DFT results

formula	system	theory	remark	result
unimolecular gas-phase decomposition of RuCl2(CO) to RuCl2 + CO	-	CCSD(T)//ωB97X-D3(BJ)	not checked against measurements	dissociation energy at 0 K 1.20 eV
formation of cyclo[C(CH2CH2)CH(O)CHCHCHCH]* and H* from cyclo[C(CH2CH3)CH(O)CHCHCHCH]* on the Ru(10-15) facet	-	harmonic transition-state theory on rev-vdW-DF2	this method missed its lab check on barriers	log10 of the rate constant of the forward reaction in s⁻¹ at 200 °C 9.3; log10 of the rate constant of the forward reaction in s⁻¹ at 300 °C 9.8; log10 of the rate constant of the forward reaction in s⁻¹ at 400 °C 10.2; log10 of the reverse reaction rate per site in s⁻¹ at unit coverages and 300 °C 6.0
gaseous Fe(dmbd)	name: (2,3-dimethylbutadiene)iron	ωB97M-V//ωB97X-D3(BJ)	the triplet is spin-contaminated, so the true gap may differ much	electronic energy of the S = 1 state relative to the S = 2 state 0.31 eV
TiO2 (structure type: anatase)	strained (001) film, lattice-matched in plane to SrVO3, I41/amd structure	HSE06 on r2SCAN+rVV10 geometries	not checked against measurements	computed energy gap 3.57 eV